According to DLPNO-CCSD(T)/CBS//B3LYP-D4 plus ωB97M-V/SMD solvation, the aqueous cleavage of the Si-N bond of Si(NH2)F2-NH2 (a cluster model of silicon nitride) by OH⁻ (3 further explicit waters, etchant at 1 mol/L, associative path) (remark: this method missed its lab check) has a Gibbs energy of the reactant complex relative to the separated reactants (25 °C) of 36.4 kJ/mol, a Gibbs energy of the first transition state relative to the separated reactants (Si-O forms and H transfer, 25 °C) of 45.6 kJ/mol, a Gibbs energy of the first intermediate relative to the separated reactants (adduct, 25 °C) of -35.6 kJ/mol, a Gibbs energy of the second transition state relative to the separated reactants (H transfer, 25 °C) of -12.0 kJ/mol, a Gibbs energy of the second intermediate relative to the separated reactants (adduct, 25 °C) of -21.3 kJ/mol and a Gibbs energy of the third transition state relative to the separated reactants (Si-N breaks and H transfer, 25 °C) of -14.9 kJ/mol.

At the PBE0-D3(BJ) level, the gas-phase reaction [BeI2]2 → 2 BeI2 (remark: not checked against measurements) shows a dissociation enthalpy at 298 K of 106.9 kJ/mol and a reaction entropy at 298 K and 1 bar of 149 J/(mol K).

According to one-shot HSE06 on r²SCAN+rVV10 orbitals and geometries, an isolated slab with 8 metal-atom layers built from bulk P21/c Hf0.5Zr0.5O2 in the (-101) orientation (Hf and Zr in alternate planes, with 3 × (O added as a peroxide) on each face per 35 Å² cell) (remark: not checked against measurements; the k-mesh can miss a band edge) has an ionisation energy (mean of both faces) of 8.35 eV, an electron affinity (mean of both faces) of 3.70 eV and a calculated band gap (counting any surface states) of 4.65 eV.

At the transition-state theory on optB88-vdW//r²SCAN+rVV10 level, the reaction RuCp2 → C10H9Ru* + H* (by C-H scission, on the surface's metal atoms; RuCp2 = bis(cyclopentadienyl)ruthenium) at a full inhibitor layer of bis(dimethylamino)dimethylsilane (bound by SiMe2(NMe2)2 → SiC4H12N* + C2H6N*; 1.1 per nm²), less one molecule per cell, on TiN (100), bare (1.78 nm² cell, gas at 10 Pa) (remark: not checked against measurements; an unconfirmed saddle; assumes that the H is carried off; other bonds change too; with estimated vibrations) shows a log10 of the net rate per site in s⁻¹, ignoring competing reactions (150 °C) of -0.4, a log10 of the net rate per site in s⁻¹, ignoring competing reactions (250 °C) of -0.3 and a log10 of the net rate per site in s⁻¹, ignoring competing reactions (350 °C) of -0.1.

At the LAK on r²SCAN geometries level, a Zn atom (neighbours O at 1.90, 1.92, 2.02 and 2.15 Å; nearest metal Zn at 2.92 Å; 2.46 Å from the defect) at interstitial H (charge +1; as a hydroxyl; nearest metals Zn at 2.3 Å, Zn at 2.5 Å, Ga at 2.5 Å, In at 2.9 Å and Ga at 3.0 Å) in amorphous In-Ga-Zn oxide (In:Ga:Zn = 1:1:2) (remark: such values missed their lab check; a learned potential made the glass) shows a quadrupole coupling C_Q of ⁶⁷Zn of -27.6 MHz and a field-gradient asymmetry η of 0.74.

According to RPBE, Hf2Si in I4/mcm (remark: not checked against measurements) has a product ρλ of resistivity and mean free path (constant mean free path, along a) of 31.8 ×10⁻¹⁶ Ω m², a product ρλ of resistivity and mean free path (constant mean free path, along c) of 11.0 ×10⁻¹⁶ Ω m² and a product ρλ of resistivity and mean free path (constant mean free path, averaged over directions) of 19.5 ×10⁻¹⁶ Ω m².

According to optB88-vdW//rev-vdW-DF2, atomic H adsorbed on Si-terminated CoSi2(111) precovered with 1.3 Co(Cp) per nm² (1.49 nm² cell) (remark: the same calculation in rev-vdW-DF2 missed its lab check on clean surfaces) has a formation energy (against H2(g)) of -0.24 eV.

At the DFT (r2SCAN) level, an O atom (bonded to 1 In, 1 Ga and 1 Zn; 3.73 Å from the defect) at an O vacancy holding one H (charge -1; as H on metal; the missing O was bonded to 3 In; nearest metals In at 1.6 Å, In at 2.1 Å, In at 2.2 Å, Ga at 2.9 Å and Ga at 3.5 Å) in a-InGaZnO4 obtained at a quenching rate of 3 K ps⁻¹ (remark: such values missed their lab check; a learned potential made the glass; metals trap two of the electrons, and in HSE06 such forms are almost never as stable as charge +1) shows a quadrupole coupling C_Q of ¹⁷O of -4.31 MHz and a field-gradient asymmetry η of 0.76.

According to DFT (r2SCAN), a freestanding 1.76-nm-thick (111)-oriented thin film of Rh in Fm-3m (8 atomic layers, with 8 H atoms/nm² adsorbed in an ordered layer on the top face, 300 K, current along [1-21]) (remark: not checked against measurements; magnetic here, unlike the bulk, perhaps spuriously; functionals differ widely on its moments) has a ballistic conductance per width (Fermi level shifted by -0.2 eV) of 39.2 G₀/nm, a ballistic conductance per width (Fermi level shifted by -0.1 eV) of 38.3 G₀/nm, a ballistic conductance per width (Fermi level shifted by +0.1 eV) of 38.1 G₀/nm and a ballistic conductance per width (Fermi level shifted by +0.2 eV) of 36.8 G₀/nm.

According to DFT (r2SCAN), a Ga vacancy in zinc-blende GaP (in its lowest form at each charge) (remark: not checked against measurements) has a lowest principal value of the elastic dipole (positive if it expands the crystal) (charge -2, Fermi level at the valence band top) of -10.4 eV, a middle principal value of the elastic dipole (positive if it expands the crystal) (charge -2, Fermi level at the valence band top) of -3.8 eV and a highest principal value of the elastic dipole (positive if it expands the crystal) (charge -2, Fermi level at the valence band top) of -3.8 eV.

At the r²SCAN+rVV10 level, a 2-atom Ir cluster on bare β-Si3N4(0001) (lowest form found, unreacted with the surface) (remark: this method missed its lab check; the surface is metastable, as it has a lower form) shows a binding energy per atom against isolated adatoms (positive if bound) of 0.38 eV, an energy to detach one atom as an isolated adatom of 0.75 eV, an energy per atom relative to the bulk metal of 1.19 eV and a binding energy per atom against free atoms (positive if bound) of 6.38 eV.

At the CCSD(T)//PBE0-D3(BJ) level, the gas-phase reaction Ti(NMe2)4(SMe2) → Ti(NMe2)4 + Me2S (remark: not checked against measurements; a ligand is only loosely held) shows a bond dissociation enthalpy at 298 K of 19.2 kJ/mol.

At the r²SCAN+rVV10//rev-vdW-DF2 level, the elementary step Ti(C2H4)Cl3* + * → TiCl3* + C2H4* on Al-terminated Al3Ti(110) (remark: this method puts whole depositions too far uphill; may include the slab's own magnetism) shows a reaction energy (each species adsorbed separately) of 0.49 eV.

At the DFT (r2SCAN) level, the I2 stacking fault on (0001) in InN in P6_3mc (with 2×10²⁰ free electrons per cm³) shows an expansion normal to the fault of 0.038 Å.

According to rev-vdW-DF2//r²SCAN+rVV10, the reaction [C2H5O]* + Hf(OtBu)4 → OtBu* + [C2H5O]Hf(OtBu)3 (Hf(OtBu)4 = tetrakis(tert-butoxo)hafnium) at a full inhibitor layer of ethanol (bound by EtOH + OH* → C2H5O* + H2O; 5.9 per nm²) on amorphous HfO2 with 6.7 OH/nm² (1.19 nm² cell) (remark: not checked against measurements; one patch of a glass that a learned potential made; the separated products may be too high) has a reaction energy (from the separated reactants to the separated products) of 0.59 eV.

At the ωB97M-V//ωB97X-D3(BJ) level, the gas-phase formation of SiH3SiH2I and SiH3I from SiH2I2 and Si2H6 by silylation (remark: not checked against measurements) shows a reaction enthalpy at 298 K of -3.3 kJ/mol, a Gibbs energy of reaction at 100 °C and 1 bar of -7.5 kJ/mol, a Gibbs energy of reaction at 200 °C and 1 bar of -8.6 kJ/mol, a Gibbs energy of reaction at 300 °C and 1 bar of -9.6 kJ/mol and a Gibbs energy of reaction at 400 °C and 1 bar of -10.6 kJ/mol.